Calculated properties

Formula & Space group & Theory & Result \\
\hline
AlWMn2 & Fm-3m, No. 225 & DFT-r2SCAN & V/N 14.3 A^3/atom \\
TiV5Ga2 & R3m & DFT-r2SCAN & net magnetization 0.12 μB/atom \\